At the r²SCAN+rVV10 level, HfMoSn2Se8 in C2/m, no. 12 (-2.25% isotropic strain within the (010) plane) shows a computed band gap of 0.00 eV.

At the vdW-DF-cx level, Cd2GeSe4 in I-42m, no. 121 shows a computed band gap of 1.27 eV.